First-principles data

| Crystal | Symmetry | Method | Result |
|---|---|---|---|
| ScMgPd | P-62m | DFT (r2SCAN) | number of 3d electrons per scandium atom in filled states 1.8; centre of gravity of the occupied Sc 3d states with respect to the Fermi energy -1.84 eV; number of 4d electrons per palladium atom in filled states 9.5; centre of gravity of the occupied Pd 4d states with respect to the Fermi energy -3.61 eV |
| Ag2Ga2Bi | P4/mbm | DFT (r2SCAN) | number of 6s electrons per bismuth atom in filled states 1.8; centre of gravity of the occupied Bi 6s states with respect to the Fermi energy -10.81 eV; number of 6p electrons per bismuth atom in filled states 3.0; centre of gravity of the occupied Bi 6p states with respect to the Fermi energy -3.21 eV |
| Sc6AgC3 | P21/m | DFT (r2SCAN) | number of 3d electrons per scandium atom in filled states 1.7; centre of gravity of the occupied Sc 3d states with respect to the Fermi energy -2.02 eV; number of 4d electrons per silver atom in filled states 9.7; centre of gravity of the occupied Ag 4d states with respect to the Fermi energy -5.29 eV; number of 2p electrons per carbon atom in filled states 3.6; centre of gravity of the occupied C 2p states with respect to the Fermi energy -2.38 eV |
| Ra2Ge | Pnma | DFT (r2SCAN) | number of 4s electrons per germanium atom in filled states 1.8; centre of gravity of the occupied Ge 4s states with respect to the Fermi energy -7.15 eV; number of 4p electrons per germanium atom in filled states 4.3; centre of gravity of the occupied Ge 4p states with respect to the Fermi energy -1.00 eV |
| Ca3GaAl3 | C2/m | DFT (r2SCAN) | number of 4s electrons per gallium atom in filled states 1.2; centre of gravity of the occupied Ga 4s states with respect to the Fermi energy -6.63 eV; number of 4p electrons per gallium atom in filled states 2.7; centre of gravity of the occupied Ga 4p states with respect to the Fermi energy -2.58 eV; number of 3p electrons per aluminum atom in filled states 2.7; centre of gravity of the occupied Al 3p states with respect to the Fermi energy -1.87 eV |
| Sr2CuAu4Zn3 | P-4m2 | DFT (r2SCAN) | number of 3d electrons per copper atom in filled states 9.8; centre of gravity of the occupied Cu 3d states with respect to the Fermi energy -2.39 eV; number of 5d electrons per gold atom in filled states 9.8; centre of gravity of the occupied Au 5d states with respect to the Fermi energy -4.84 eV; number of 3d electrons per zinc atom in filled states 10; centre of gravity of the occupied Zn 3d states with respect to the Fermi energy -7.57 eV |
| Ba8RhPdAg2 | P2/m | DFT (r2SCAN) | number of 4d electrons per silver atom in filled states 9.9; centre of gravity of the occupied Ag 4d states with respect to the Fermi energy -5.19 eV |
| La3Rh3Te4 | I-43d | DFT (r2SCAN) | number of 5s electrons per tellurium atom in filled states 1.7; centre of gravity of the occupied Te 5s states with respect to the Fermi energy -11.59 eV; number of 5p electrons per tellurium atom in filled states 4.3; centre of gravity of the occupied Te 5p states with respect to the Fermi energy -3.41 eV |